With optB88-vdW//rev-vdW-DF2, we obtain for CH₃CNHCH* → CH₃CNHC* + H* on Rh(111) (remark: the same calculation in rev-vdW-DF2 missed its lab check) an energy barrier for the surface reaction from the adsorbed initial state of 0.82 eV.